Calculated properties

Si migration along the Si⁰-Si³⁺-O path at the Si(110)/SiO2 interface (model A, entry 7, Si-Si bond length 2.34 Å, Si-O-Si bond angle 131°) | HSE06 | energy change in the hop 0.05 eV
interfacial B diffusion step along O-Si⁴⁺-O in thick Si(001)/SiO2 with interface roughness (model C, site 34, θ(Si-O-Si) = 150° and 149°, q = +1) | HSE06 (CP2K, on relaxed structures, arrangements: 3) | energy change in the hop -1.55 eV